crystal & case & theory & d_min(H_molecule–W_surface) [Å] & Δz of the precursor's Hf from the undisturbed layer's top heavy atom, positive above it [Å] & total Bader charge of the adsorbed molecule [e] \\
\hline
bare W(110) & tetrakis(ethylmethylamido)hafnium adsorbed on a full inhibitor layer of acetylacetone (enol) (bound by Hacac → C5H7O2* + ½ H2; 2.7 per nm²), less one molecule per cell,, 1.48 nm² cell & r²SCAN+rVV10 & 2.36 & 2.9 & -0.01 \\